Simulation summary

Within PBE, B5N2P3 (space group Imm2, #44) (biaxial ε_∥ = +2%, (010) plane) is found to have a strain-induced change in total energy of 10.97 meV per atom and an average of the two in-plane principal stresses (tension taken as positive) of 9.625 GPa. PbSSnTe (space group R3m, #160) was studied in r²SCAN, where its computed band gap E_g equals 0.43 eV. HfSi4Ti2W (space group Pm, #6) (-0.8% [100] uniaxial strain) was studied in PBEsol, where its density of states within about 0.2 eV of the Fermi energy equals 0.576 states/eV per atom, its strain-induced change in total energy equals 0.992 meV per atom and its axial stress under uniaxial loading (tensile positive) equals -2.304 GPa. WZr2 (space group Cmmm, #65) was studied in PBEsol, where its formation energy from the elements equals 0.15 eV per atom.